At the DFT (PBEsol) level, tantalum substituting for nickel at the Σ9 (221)[11̄0] symmetric tilt grain boundary in CsCl-type NiAl (1 solute atom per 0.74 nm²) (remark: not checked against measurements) shows a segregation energy from a substitutional site in bulk NiAl (negative if bound) (most stable site) of -1.29 eV.